Relaxed structures from a DFT study of CH3CH2OH adsorbed on Rh(111) precovered with 1.9 acac per nm²

They can include metastable forms and reference structures, such as a clean host or a free molecule. Learned potentials proposed many of the starting structures, and made any amorphous part.

A slab (C17H27O7Rh100), relaxed in rev-vdW-DF2 with the first 50 atoms held:
151
Lattice="13.4753 0 0 -6.7377 11.67 0 0 0 25" pbc="T T F"
Rh 0 1.556 6
Rh 2.695 1.556 6
Rh 5.39 1.556 6
Rh 8.085 1.556 6
Rh 10.78 1.556 6
Rh -1.347 3.89 6
Rh 1.348 3.89 6
Rh 4.043 3.89 6
Rh 6.738 3.89 6
Rh 9.433 3.89 6
Rh -2.695 6.224 6
Rh 0 6.224 6
Rh 2.695 6.224 6
Rh 5.39 6.224 6
Rh 8.085 6.224 6
Rh -4.043 8.558 6
Rh -1.347 8.558 6
Rh 1.348 8.558 6
Rh 4.043 8.558 6
Rh 6.738 8.558 6
Rh -5.39 10.892 6
Rh -2.695 10.892 6
Rh 0 10.892 6
Rh 2.695 10.892 6
Rh 5.39 10.892 6
Rh 1.348 0.778 8.2
Rh 4.043 0.778 8.2
Rh 6.738 0.778 8.2
Rh 9.433 0.778 8.2
Rh 12.128 0.778 8.2
Rh 0 3.112 8.2
Rh 2.695 3.112 8.2
Rh 5.39 3.112 8.2
Rh 8.085 3.112 8.2
Rh 10.78 3.112 8.2
Rh -1.347 5.446 8.2
Rh 1.348 5.446 8.2
Rh 4.043 5.446 8.2
Rh 6.738 5.446 8.2
Rh 9.433 5.446 8.2
Rh -2.695 7.78 8.2
Rh 0 7.78 8.2
Rh 2.695 7.78 8.2
Rh 5.39 7.78 8.2
Rh 8.085 7.78 8.2
Rh -4.043 10.114 8.2
Rh -1.347 10.114 8.2
Rh 1.348 10.114 8.2
Rh 4.043 10.114 8.2
Rh 6.738 10.114 8.2
Rh 9.441 2.332 10.343
Rh 8.081 4.671 10.338
Rh -4.043 7.003 10.341
Rh 1.319 2.311 10.386
Rh 4.036 2.343 10.375
Rh 6.738 2.325 10.356
Rh 12.12 2.327 10.402
Rh -2.687 4.7 10.406
Rh -0.01 4.662 10.374
Rh 2.699 4.651 10.365
Rh 5.376 4.676 10.364
Rh -1.338 7.014 10.354
Rh 1.351 7.003 10.354
Rh 4.039 7.002 10.356
Rh 6.707 6.992 10.379
Rh -5.38 9.32 10.379
Rh -2.68 9.334 10.358
Rh 0.034 9.343 10.415
Rh 2.701 9.343 10.358
Rh 5.372 9.335 10.4
Rh -4.02 11.657 10.379
Rh -1.345 11.659 10.368
Rh 1.347 11.655 10.401
Rh 4.044 11.664 10.366
Rh 6.734 11.656 10.366
Rh 2.677 1.552 12.514
Rh 5.379 1.572 12.499
Rh 8.067 1.598 12.523
Rh 10.732 1.615 12.516
Rh 1.338 3.89 12.516
Rh 6.744 3.885 12.494
Rh 9.394 3.921 12.5
Rh 0.003 6.223 12.504
Rh 2.67 6.193 12.544
Rh 8.049 6.202 12.505
Rh -4.112 8.517 12.543
Rh 6.724 8.546 12.513
Rh 4.034 8.595 12.537
Rh -5.367 10.88 12.499
Rh -0.008 1.559 12.594
Rh -1.356 3.935 12.6
Rh 4.022 3.877 12.595
Rh -2.721 6.264 12.593
Rh -1.321 8.545 12.559
Rh 1.38 8.558 12.603
Rh -0.004 10.897 12.594
Rh 2.712 10.948 12.646
Rh 5.378 6.215 12.696
Rh -2.704 10.886 12.702
Rh 5.424 10.874 12.666
O -3.189 7.666 14.267
O 2.856 8.182 14.293
O 10.126 1.356 14.458
C 3.078 6.827 14.501
C -2.125 8.54 14.494
O -0.481 1.211 14.614
O 4.348 4.133 14.617
C -2.619 9.943 14.64
O -0.455 10.997 14.592
C 10.106 0.03 14.664
C 4.538 6.539 14.653
C 4.662 10.993 14.676
C 5.98 11.581 14.739
O -1.375 3.709 14.773
C 5.067 5.217 14.828
C -1.762 11.084 14.788
H -1.237 2.72 14.88
H 10.019 3.727 15.018
H -5.428 11.043 14.994
H 5.115 7.352 15.115
H -3.609 10.016 15.107
H 4.595 9.983 15.096
H 4.939 1.549 15.159
H 6.91 4.158 15.211
H 1.095 6.369 15.226
H -0.893 6.987 15.332
H 6.909 9.712 15.397
C 7.067 10.798 15.442
H 8.127 0.051 15.531
C 10.927 4.121 15.518
H -2.572 5.218 15.456
C 2.141 6.199 15.51
C -1.166 8.03 15.547
C 4.518 0.618 15.575
H 3.423 0.708 15.6
C 6.339 5.011 15.617
H 2.322 5.119 15.58
H 6.976 5.905 15.616
H -0.258 8.648 15.579
H 2.233 10.148 15.667
C 2.36 11.239 15.692
H 2.314 6.661 16.501
H -1.659 8.065 16.537
H -6.374 11.122 16.499
H 4.894 0.519 16.61
H 6.062 4.763 16.657
H 2.739 11.524 16.693
C 11.013 3.625 16.946
H 11.025 2.525 16.973
H -1.557 4.005 17.442
H 10.133 3.97 17.511

A slab (C17H27O7Rh100), relaxed in rev-vdW-DF2 with the first 50 atoms held:
151
Lattice="13.4753 0 0 -6.7377 11.67 0 0 0 25" pbc="T T F"
Rh 0 1.556 6
Rh 2.695 1.556 6
Rh 5.39 1.556 6
Rh 8.085 1.556 6
Rh 10.78 1.556 6
Rh -1.347 3.89 6
Rh 1.348 3.89 6
Rh 4.043 3.89 6
Rh 6.738 3.89 6
Rh 9.433 3.89 6
Rh -2.695 6.224 6
Rh 0 6.224 6
Rh 2.695 6.224 6
Rh 5.39 6.224 6
Rh 8.085 6.224 6
Rh -4.043 8.558 6
Rh -1.347 8.558 6
Rh 1.348 8.558 6
Rh 4.043 8.558 6
Rh 6.738 8.558 6
Rh -5.39 10.892 6
Rh -2.695 10.892 6
Rh 0 10.892 6
Rh 2.695 10.892 6
Rh 5.39 10.892 6
Rh 1.348 0.778 8.2
Rh 4.043 0.778 8.2
Rh 6.738 0.778 8.2
Rh 9.433 0.778 8.2
Rh 12.128 0.778 8.2
Rh 0 3.112 8.2
Rh 2.695 3.112 8.2
Rh 5.39 3.112 8.2
Rh 8.085 3.112 8.2
Rh 10.78 3.112 8.2
Rh -1.347 5.446 8.2
Rh 1.348 5.446 8.2
Rh 4.043 5.446 8.2
Rh 6.738 5.446 8.2
Rh 9.433 5.446 8.2
Rh -2.695 7.78 8.2
Rh 0 7.78 8.2
Rh 2.695 7.78 8.2
Rh 5.39 7.78 8.2
Rh 8.085 7.78 8.2
Rh -4.043 10.114 8.2
Rh -1.347 10.114 8.2
Rh 1.348 10.114 8.2
Rh 4.043 10.114 8.2
Rh 6.738 10.114 8.2
Rh 9.439 2.328 10.346
Rh 5.38 4.663 10.344
Rh 9.433 6.998 10.335
Rh 5.393 0.001 10.37
Rh 1.315 2.314 10.387
Rh 4.033 2.343 10.366
Rh 6.743 2.34 10.398
Rh 12.116 2.325 10.403
Rh -2.692 4.696 10.408
Rh -0.016 4.663 10.373
Rh 2.684 4.668 10.351
Rh 8.068 4.654 10.362
Rh -1.336 7.013 10.351
Rh 1.363 7.004 10.365
Rh 4.038 7.003 10.355
Rh 6.713 6.997 10.361
Rh -5.378 9.323 10.376
Rh -2.683 9.34 10.354
Rh 2.718 9.336 10.389
Rh 5.371 9.334 10.402
Rh 0.013 9.355 10.369
Rh -4.022 11.659 10.38
Rh 1.348 11.656 10.407
Rh 4.045 11.659 10.367
Rh 6.733 11.656 10.37
Rh 2.679 1.559 12.52
Rh 5.369 1.569 12.508
Rh 8.078 1.581 12.532
Rh 10.736 1.594 12.519
Rh 4.004 3.849 12.525
Rh 1.337 3.895 12.518
Rh 9.408 3.911 12.502
Rh 0.015 6.224 12.511
Rh 8.084 6.218 12.483
Rh -4.103 8.521 12.536
Rh 1.337 8.563 12.518
Rh 6.738 8.553 12.505
Rh -5.365 10.879 12.501
Rh -0.009 1.558 12.59
Rh -1.359 3.932 12.6
Rh 6.733 3.895 12.622
Rh 2.663 6.237 12.608
Rh 5.438 6.196 12.58
Rh -2.705 6.264 12.586
Rh 4.036 8.519 12.616
Rh -1.325 8.551 12.552
Rh -0.004 10.884 12.589
Rh -2.7 10.888 12.712
Rh 2.711 10.899 12.655
Rh 5.42 10.862 12.665
O -3.192 7.651 14.262
O 10.069 1.293 14.443
C 4.364 5.563 14.391
C -2.124 8.522 14.486
O -0.502 1.233 14.61
O 6.475 4.444 14.59
H 3.958 4.531 14.552
C 3.37 6.636 14.637
O 3.768 7.916 14.588
C -2.614 9.926 14.644
O -0.443 10.965 14.591
C 5.814 5.599 14.655
C 4.689 10.977 14.686
C 3.371 11.639 14.666
C 5.989 11.599 14.743
O -1.416 3.712 14.775
C -1.748 11.059 14.797
H -1.264 2.724 14.881
H 9.965 3.704 14.949
H -5.403 11.111 14.971
H -3.602 10.002 15.115
H 4.652 9.967 15.106
H 5.019 1.507 15.213
H 7.478 6.819 15.265
H -0.824 6.984 15.268
H -2.655 5.197 15.437
H 6.969 9.755 15.399
C 7.104 10.844 15.433
C 10.855 4.099 15.483
H 1.876 5.335 15.538
H 1.469 7.078 15.54
H 5.864 7.572 15.543
C -1.154 8.003 15.524
H 1.392 11.567 15.536
C 4.553 0.588 15.605
H 3.461 0.71 15.612
C 2.282 6.351 15.649
C 6.432 6.634 15.56
H -0.28 8.666 15.594
H 2.322 10.04 15.678
C 2.386 11.138 15.697
H -1.657 7.971 16.51
H -6.33 11.175 16.487
H 4.907 0.454 16.644
H 6.439 6.232 16.589
H 2.707 6.453 16.666
H 2.751 11.445 16.696
H 10.917 2.482 16.916
C 10.891 3.582 16.906
H 9.983 3.904 17.437
H -1.706 3.967 17.444

A slab (C17H27O7Rh100), relaxed in rev-vdW-DF2 with the first 50 atoms held:
151
Lattice="13.4753 0 0 -6.7377 11.67 0 0 0 25" pbc="T T F"
Rh 0 1.556 6
Rh 2.695 1.556 6
Rh 5.39 1.556 6
Rh 8.085 1.556 6
Rh 10.78 1.556 6
Rh -1.347 3.89 6
Rh 1.348 3.89 6
Rh 4.043 3.89 6
Rh 6.738 3.89 6
Rh 9.433 3.89 6
Rh -2.695 6.224 6
Rh 0 6.224 6
Rh 2.695 6.224 6
Rh 5.39 6.224 6
Rh 8.085 6.224 6
Rh -4.043 8.558 6
Rh -1.347 8.558 6
Rh 1.348 8.558 6
Rh 4.043 8.558 6
Rh 6.738 8.558 6
Rh -5.39 10.892 6
Rh -2.695 10.892 6
Rh 0 10.892 6
Rh 2.695 10.892 6
Rh 5.39 10.892 6
Rh 1.348 0.778 8.2
Rh 4.043 0.778 8.2
Rh 6.738 0.778 8.2
Rh 9.433 0.778 8.2
Rh 12.128 0.778 8.2
Rh 0 3.112 8.2
Rh 2.695 3.112 8.2
Rh 5.39 3.112 8.2
Rh 8.085 3.112 8.2
Rh 10.78 3.112 8.2
Rh -1.347 5.446 8.2
Rh 1.348 5.446 8.2
Rh 4.043 5.446 8.2
Rh 6.738 5.446 8.2
Rh 9.433 5.446 8.2
Rh -2.695 7.78 8.2
Rh 0 7.78 8.2
Rh 2.695 7.78 8.2
Rh 5.39 7.78 8.2
Rh 8.085 7.78 8.2
Rh -4.043 10.114 8.2
Rh -1.347 10.114 8.2
Rh 1.348 10.114 8.2
Rh 4.043 10.114 8.2
Rh 6.738 10.114 8.2
Rh 8.086 0.011 10.341
Rh 4.044 2.34 10.341
Rh -1.344 6.997 10.347
Rh 4.044 11.655 10.339
Rh 5.384 0 10.367
Rh 13.472 0.004 10.386
Rh 1.342 2.338 10.362
Rh 9.456 2.322 10.383
Rh 12.138 2.314 10.383
Rh 6.743 2.372 10.395
Rh -2.69 4.662 10.352
Rh 0.003 4.66 10.355
Rh 2.675 4.667 10.384
Rh 5.391 4.682 10.351
Rh 8.097 4.674 10.359
Rh -4.014 6.998 10.405
Rh 1.337 7.005 10.402
Rh 4.057 7.011 10.415
Rh 6.747 7.008 10.364
Rh -2.707 9.334 10.384
Rh 0.009 9.335 10.363
Rh 2.704 9.323 10.367
Rh 5.407 9.331 10.438
Rh 8.082 9.326 10.368
Rh -4.036 11.664 10.36
Rh 2.724 1.556 12.493
Rh 5.387 1.568 12.519
Rh 8.062 1.58 12.52
Rh -1.365 3.862 12.537
Rh 4.026 3.869 12.509
Rh 9.434 3.86 12.509
Rh 2.687 6.208 12.51
Rh -0.012 6.268 12.546
Rh -1.344 8.585 12.492
Rh -5.381 10.911 12.489
Rh -0.007 10.921 12.5
Rh 2.635 10.896 12.541
Rh 5.395 10.91 12.545
Rh 10.747 1.507 12.604
Rh 0.023 1.565 12.572
Rh 6.713 3.914 12.619
Rh -2.669 6.199 12.593
Rh 5.345 6.195 12.552
Rh 8.118 6.206 12.556
Rh -4.028 8.549 12.557
Rh 1.33 8.569 12.584
Rh -2.68 10.914 12.6
Rh 1.349 3.888 12.702
Rh 4.011 8.577 12.717
Rh 6.76 8.561 12.715
O 11.242 0.094 14.284
O 6.268 5.411 14.292
O -1.214 5.852 14.278
C -0.974 4.5 14.495
C 7.363 6.241 14.511
C 3.389 10.954 14.488
O 0.318 1.821 14.588
C 0.488 4.228 14.648
O -4.333 8.637 14.619
O 1.573 8.569 14.628
C 6.938 7.669 14.67
C 3.786 9.518 14.671
C 1.033 2.909 14.808
C 7.83 8.773 14.826
O -2.808 10.761 14.787
H -1.198 8.54 14.947
C 2.851 8.455 14.892
H -3.409 9.948 14.871
H 1.046 5.048 15.12
H 5.958 7.785 15.144
H -0.789 11.037 15.06
H 8.869 0.893 15.208
H 2.872 1.847 15.202
H 10.525 4.022 15.225
H 2.847 6.333 15.249
H 4.752 9.393 15.17
H -5.588 10.917 15.154
H 8.502 4.621 15.341
C -1.901 3.858 15.504
C 8.312 5.684 15.548
C 2.424 11.541 15.498
C 2.3 2.701 15.603
H 11.765 2.779 15.563
H 2.939 3.594 15.609
H 9.261 6.237 15.553
C 7.456 10.008 15.607
C -1.626 10.567 15.609
H 1.527 10.915 15.578
C 3.214 7.254 15.73
H 6.375 10.164 15.691
H 4.291 7.148 15.905
C -1.354 9.105 15.888
H -2.187 8.634 16.431
H -1.727 4.317 16.496
H 7.845 5.762 16.549
H -0.432 8.996 16.477
H -1.784 11.139 16.541
H 2.921 11.588 16.486
H 2.018 2.453 16.642
H -5.595 9.911 16.623
H 2.702 7.353 16.703
